Calculated properties

Q: What does PBE give for Sc2PbHfO6 (space group P4/mmm) (remark: doubtful)?
A: The direction-averaged hole mass m$_h$ (harmonic mean) is 1.139 m₀.

Task: estimate the r2SCAN+D3(BJ) result for AgCu3O2 (space group Cmce) (+1% biaxial strain in the (001) plane).
Answer: direction-averaged hole mass m$_h$ (harmonic mean) 0.511 m₀

Q: What does RPBE give for LiAgF2 (space group R-3m) (-3% uniaxial strain along [1-100], other dimensions held) (remark: doubtful)?
A: The direction-averaged hole mass m$_h$ (harmonic mean) is 1.311 m₀.

Task: estimate the PBEsol result for 2H-AlN.
Answer: direction-averaged hole mass m$_h$ (harmonic mean) 0.673 m₀

Q: What does rev-vdW-DF2 give for Sn$_4$AsF$_4$Cl (space group #8) (remark: doubtful)?
A: The direction-averaged hole mass m$_h$ (harmonic mean) is 0.441 m₀.

Q: What does PBEsol give for AgAu3O2 (space group R-3m) (+1.5% biaxial strain in the (0001) plane, other dimensions held)?
A: The direction-averaged hole mass m$_h$ (harmonic mean) is 0.319 m₀, the elastic strain energy is 3.738 meV per atom and the average of the two in-plane principal stresses (tension taken as positive) is 2.228 GPa.

Q: What does PBE+D3(BJ) give for Ga$_8$TeSe$_7$ (space group #156) (-2.4% (0001) biaxial strain)?
A: The direction-averaged hole mass m$_h$ (harmonic mean) is 0.262 m₀, the elastic strain energy is 10.69 meV per atom and the average of the two in-plane principal stresses (tension taken as positive) is -2.828 GPa.

Q: What does PBE+D3(BJ) give for Sb₂SSeTe (space group R3m)?
A: The direction-averaged hole mass m$_h$ (harmonic mean) is 0.213 m₀.

Q: What does GLLB-SC give for Cd4P6ICl (space group C2)?
A: The direction-averaged hole mass m$_h$ (harmonic mean) is 0.550 m₀.

Task: estimate the r2SCAN result for Mg3ZnSe4 (space group Cm).
Answer: direction-averaged hole mass m$_h$ (harmonic mean) 0.513 m₀

Task: estimate the mBJ result for BaCaSn$_2$O$_6$ (space group #123) (remark: doubtful).
Answer: direction-averaged hole mass m$_h$ (harmonic mean) 2.009 m₀

Task: estimate the r2SCAN result for Ca$_3$ZrHf$_2$O$_9$ (space group #123) (remark: doubtful).
Answer: direction-averaged hole mass m$_h$ (harmonic mean) 1.321 m₀

Task: estimate the PBE result for Cs4KF5 (space group C2/m) (remark: doubtful).
Answer: direction-averaged hole mass m$_h$ (harmonic mean) 4.293 m₀

Q: What does revPBE give for ScBi$_2$FeO$_6$ (space group #146)?
A: The direction-averaged hole mass m$_h$ (harmonic mean) is 3.190 m₀ and the largest on-site spin moment is 3.911 Bohr magnetons.

Task: estimate the PBEsol result for H$_2$CdSnO$_4$ (space group #6) (remark: doubtful).
Answer: direction-averaged hole mass m$_h$ (harmonic mean) 2.051 m₀

Task: estimate the PBEsol result for ScPb$_2$SbO$_6$ (space group #123).
Answer: direction-averaged hole mass m$_h$ (harmonic mean) 0.588 m₀, Hill shear modulus 85.26 GPa, modulus of elasticity (Hill average) 216.8 GPa, elastic stiffness constant C$_{11}$ 264.7 GPa and elastic stiffness constant C$_{12}$ 113.8 GPa